Calculated properties

Calculations on Nb incorporated on the Ag sublattice in 2H delafossite silver aluminum oxide (1 of 8 replaced) with PBEsol (remark: doubtful: the moment doesn't fit the electron count, so bands are partly filled on this k-mesh) yield a net spin moment of the cell of 1.752 μB and a largest spin moment on one atom of 0.876 μB. Calculations on a (101) film of Sc2Sb (about 7 Å thick) with PBEsol yield a density of states within about 0.2 eV of the Fermi level of 1.308 states/eV per atom. Calculations on the (11-20) surface of KInSbH [R3m] (13.6 Å film) with HSE06 yield a distance between the film's outermost nuclei of 12.12 Å and a shortest distance between two atoms of 1.815 Å. With HSE06, we obtain for the (11-20) surface of MgZn2N2 [P-3m1] (9.9 Å film) a calculated smallest direct gap of 1.468 eV. With HSE06, we obtain for As₂Ni₅ [Ibam, no. 72] (remark: doubtful: it includes the strain energy of another functional's geometry) a formation energy of -0.28 eV per atom. Experimentally, As2Ni5 (P63cm) has a formation enthalpy of -251.1 kJ/mol (single crystal, 298.15 K). Calculations on Mn2Rh3Ge [Cmmm] with r²SCAN yield a bulk modulus of 189 GPa. With vdW-DF2, we obtain for Ga₆S₂Te₃ [C2/m, no. 12] a calculated band gap of 0.00 eV. With HSE06, we obtain for C₄Mo₂SiTi(11-20) [P3m1, no. 156] (d_slab = 6.6 Å) a calculated smallest direct gap of 0.308 eV.